Formula  Symmetry  Functional  Result
FeIr6Ga  P4/mmm  r²SCAN  iron 3d density of states at the Fermi energy per eV per iron atom 0.46; iridium 5d density of states at the Fermi energy per eV per iridium atom 0.97; gallium 4s density of states at the Fermi energy per eV per gallium atom 0.098; gallium 4p density of states at the Fermi energy per eV per gallium atom 0.12
FeIr  R-3m  r²SCAN  formation energy per atom -0.12 eV/atom